Calculated properties

WMoSi4 (010) surface (Cmmm, No. 65), 11.7 Å film by DFT-PBEsol → density of states N(E) averaged over approximately E_F ± 0.2 eV 0.404 states/eV per atom